First-principles data

M-phase (P21/c) HfO₂ (1̄11) film with 8 layers of metal ions and vacuum on both sides, with 4 H2O taken up on each face per 44 Å² cell
functional: r2SCAN+rVV10
remark: not checked against measurements
effective coordination number (ECoN) of cation layer 1, counted from the surface (average of the two surfaces): 6.7
effective coordination number (ECoN) of cation layer 2, counted from the surface (average of the two surfaces): 6.8
effective coordination number (ECoN) of cation layer 3, counted from the surface (average of the two surfaces): 6.8
effective coordination number (ECoN) of cation layer 4, counted from the surface (average of the two surfaces): 6.8

free-standing (001) slab of tetragonal (P42/nmc) ZrO₂ with 6 cation layers, indexed on a 3.6 × 3.6 × 5.2 Å cell, with 2 × (O replaced by 2 F) on each face per 26 Å² cell
functional: r2SCAN+rVV10
remark: not checked against measurements; it may have no barrier to the lower form; only metastable
effective co-ordination number of cation layer 1, counting inwards from the face whose vacuum level is higher: 6.5
effective co-ordination number of cation layer 2, counting inwards from the face whose vacuum level is higher: 7.3
effective co-ordination number of cation layer 3, counting inwards from the face whose vacuum level is higher: 6.9
effective co-ordination number of cation layer 4, counting inwards from the face whose vacuum level is higher: 7.4
effective co-ordination number of cation layer 5, counting inwards from the face whose vacuum level is higher: 7.0
effective co-ordination number of cation layer 6, counting inwards from the face whose vacuum level is higher: 6.5